Computed values

Q: What does LAK on r2SCAN geometries give for an O atom (bonded to 3 In and 1 Zn; 3.86 Å from the defect) at interstitial H (charge -1; as a hydroxyl; nearest metals Zn at 2.4 Å, Zn at 2.6 Å, Zn at 2.7 Å, Zn at 2.7 Å and Zn at 2.9 Å) in amorphous In-Zn oxide (In:Zn = 1:1) (remark: such values missed their lab check; a learned potential made the glass; it may ionize in a larger cell; metals trap two of the electrons, and in HSE06 such forms are almost never as stable as charge +1; includes a lasting rearrangement of the glass)?
A: The ¹⁷O quadrupole coupling C_Q (eQV_zz/h) is -1.95 MHz.

Task: estimate the r²SCAN result for an O atom (of a hydroxyl; neighbours Ga at 2.05 Å (which has 4 O), In at 2.30 Å (6 O), In at 2.39 Å (5 O); H at 0.987 Å; 0.99 Å from the defect) at an O vacancy holding two H (charge +2; as one H on metal and a hydroxyl; the missing O was bonded to 2 In, 1 Ga and 1 Zn; nearest metals Ga at 1.7 Å, Zn at 2.0 Å, In at 2.6 Å, In at 2.9 Å and Ga at 3.1 Å) in low-density a-InGaZnO4 model with ρ = 5.53 g·cm⁻³ (remark: such values missed their lab check; a learned potential made the glass).
Answer: ¹⁷O quadrupole coupling C_Q (eQV_zz/h) -5.45 MHz and η_Q 0.30

Q: What does HSE06 on r2SCAN geometries give for an O atom (bonded to 2 In, 1 Ga and 1 Zn; 3.82 Å from the defect) at interstitial H (charge -1; as a hydroxyl; nearest metals Zn at 2.6 Å, In at 2.7 Å, In at 2.7 Å, Zn at 2.9 Å and In at 2.9 Å) in amorphous In-Ga-Zn oxide (In:Ga:Zn = 2:1:2) (remark: such values missed their lab check; a learned potential made the glass; it may ionize in a larger cell; metals trap two of the electrons, and in HSE06 such forms are almost never as stable as charge +1)?
A: The ¹⁷O quadrupole coupling C_Q (eQV_zz/h) is -1.85 MHz.

Q: What does r²SCAN give for an O atom (bonded to 2 Ga and 1 Zn; 2.99 Å from the defect) at interstitial H (charge +1; as a hydroxyl; nearest metals Zn at 2.3 Å, Ga at 2.4 Å, Ga at 2.7 Å, Zn at 2.9 Å and Zn at 3.1 Å) in a-In–Ga–Zn–O with cation ratio In:Ga:Zn = 1:1:2 (remark: such values missed their lab check; a learned potential made the glass; includes a lasting rearrangement of the glass)?
A: The ¹⁷O quadrupole coupling C_Q (eQV_zz/h) is 4.75 MHz and the η_Q is 0.06.

Task: estimate the r²SCAN result for an O atom (bonded to 2 In, 1 Ga and 1 Zn; 2.63 Å from the defect) at an O vacancy (charge 0; the missing O was bonded to 2 In and 2 Zn; nearest metals Zn at 1.6 Å, Zn at 1.9 Å, In at 2.1 Å, In at 2.5 Å and Ga at 3.4 Å) in amorphous In-Ga-Zn oxide (In:Ga:Zn = 2:1:1) (remark: such values missed their lab check; a learned potential made the glass).
Answer: ¹⁷O quadrupole coupling C_Q (eQV_zz/h) -1.76 MHz and η_Q 0.43

Task: estimate the HSE06 on r2SCAN geometries result for an O atom (bonded to 4 In; 2.84 Å from the defect) at an O vacancy (charge 0; the missing O was bonded to 3 In; nearest metals In at 1.5 Å, In at 2.1 Å, In at 2.5 Å, Zn at 2.8 Å and Zn at 3.3 Å) in a-In–Ga–Zn–O with cation ratio In:Ga:Zn = 4:2:3 (remark: such values missed their lab check; a learned potential made the glass).
Answer: ¹⁷O quadrupole coupling C_Q (eQV_zz/h) -3.16 MHz

Task: estimate the r²SCAN result for an O atom (bonded to 3 In and 1 Zn at 1.98 to 2.40 Å) in amorphous InZnO_x (In/Zn = 1/3) (pristine structure from quench run 1) (remark: such values missed their lab check; a learned potential made the glass).
Answer: ¹⁷O quadrupole coupling C_Q (eQV_zz/h) -0.96 MHz and η_Q 0.19

Q: What does r²SCAN give for an O atom (bonded to 3 In and 1 Zn; 2.67 Å from the defect) at an O vacancy holding one H (charge -1; as H on metal; the missing O was bonded to 2 In, 1 Ga and 1 Zn; nearest metals Ga at 2.0 Å, In at 2.2 Å, In at 2.2 Å, Zn at 2.3 Å and In at 3.4 Å) in amorphous In-Ga-Zn oxide (In:Ga:Zn = 5:1:3) (remark: such values missed their lab check; a learned potential made the glass; it may ionize in a larger cell; metals trap two of the electrons, and in HSE06 such forms are almost never as stable as charge +1)?
A: The ¹⁷O quadrupole coupling C_Q (eQV_zz/h) is -3.43 MHz and the η_Q is 0.68.

Q: What does LAK on r2SCAN geometries give for an O atom (bonded to 2 In and 1 Ga at 1.87 to 2.07 Å) in a-In–Ga–Zn–O with cation ratio In:Ga:Zn = 1:3:2 (pristine structure from quench run 7) (remark: such values missed their lab check; a learned potential made the glass)?
A: The ¹⁷O quadrupole coupling C_Q (eQV_zz/h) is 4.77 MHz.

Q: What does LAK on r2SCAN geometries give for an O atom (bonded to 2 Ga and 1 Zn; 3.75 Å from the defect) at interstitial H (charge +1; as a hydroxyl; nearest metals Ga at 2.4 Å, Zn at 2.4 Å, Ga at 2.6 Å, Ga at 3.1 Å and Ga at 3.2 Å) in amorphous GaZnO_x (Ga/Zn = 5/1) (remark: such values missed their lab check; a learned potential made the glass)?
A: The ¹⁷O quadrupole coupling C_Q (eQV_zz/h) is 5.05 MHz.

Q: What does HSE06 on r2SCAN geometries give for an O atom (bonded to 2 In, 1 Ga and 1 Zn; 2.52 Å from the defect) at an O vacancy holding one H (charge -1; as H on metal; the missing O was bonded to 2 In, 1 Ga and 1 Zn; nearest metals Zn at 1.8 Å, In at 1.8 Å, Zn at 2.5 Å, In at 2.7 Å and In at 3.5 Å) in a-In–Ga–Zn–O with cation ratio In:Ga:Zn = 4:1:1 (remark: such values missed their lab check; a learned potential made the glass; it may ionize in a larger cell; metals trap two of the electrons, and in HSE06 such forms are almost never as stable as charge +1; the sign means little, as η is near 1)?
A: The ¹⁷O quadrupole coupling C_Q (eQV_zz/h) is 3.00 MHz.

Task: estimate the LAK on r2SCAN geometries result for an O atom (bonded to 2 In and 2 Zn at 1.96 to 2.14 Å) in amorphous InZnO_x (In/Zn = 2/1) (pristine structure from quench run 1) (remark: such values missed their lab check; a learned potential made the glass).
Answer: ¹⁷O quadrupole coupling C_Q (eQV_zz/h) 2.40 MHz

Task: estimate the LAK on r2SCAN geometries result for an O atom (bonded to 2 In and 2 Zn; 3.83 Å from the defect) at interstitial H (charge -1; as a hydroxyl; nearest metals Zn at 2.4 Å, Ga at 2.5 Å, Zn at 2.6 Å, In at 2.8 Å and In at 3.0 Å) in a-In–Ga–Zn–O with cation ratio In:Ga:Zn = 5:1:6 (remark: such values missed their lab check; a learned potential made the glass; it may ionize in a larger cell; metals trap two of the electrons, and in HSE06 such forms are almost never as stable as charge +1).
Answer: ¹⁷O quadrupole coupling C_Q (eQV_zz/h) 1.99 MHz

Task: estimate the r²SCAN result for an O atom (bonded to 4 In at 2.08 to 2.23 Å) in amorphous form of In2O3 (pristine structure from quench run 1) (remark: such values missed their lab check; a learned potential made the glass).
Answer: ¹⁷O quadrupole coupling C_Q (eQV_zz/h) -2.83 MHz and η_Q 0.33

Q: What does HSE06 on r2SCAN geometries give for an O atom (bonded to 2 Ga and 2 Zn; 3.02 Å from the defect) at interstitial H (charge -1; as a hydroxyl; nearest metals Ga at 2.4 Å, Zn at 2.4 Å, Zn at 2.7 Å, Zn at 3.1 Å and Zn at 3.2 Å) in amorphous GaZnO_x (Ga/Zn = 1/1) (remark: such values missed their lab check; a learned potential made the glass; metals trap two of the electrons, and in HSE06 such forms are almost never as stable as charge +1; includes a lasting rearrangement of the glass)?
A: The ¹⁷O quadrupole coupling C_Q (eQV_zz/h) is 2.84 MHz.

Task: estimate the LAK on r2SCAN geometries result for an O atom (bonded to 5 Zn; 3.92 Å from the defect) at an O vacancy holding one H (charge -1; as H on metal; the missing O was bonded to 4 Zn; nearest metals Zn at 1.8 Å, Zn at 1.9 Å, Zn at 2.1 Å, Zn at 2.7 Å and Zn at 3.1 Å) in amorphous InZnO_x (In/Zn = 1/5) (remark: such values missed their lab check; a learned potential made the glass; it may ionize in a larger cell; metals trap two of the electrons, and in HSE06 such forms are almost never as stable as charge +1).
Answer: ¹⁷O quadrupole coupling C_Q (eQV_zz/h) -1.27 MHz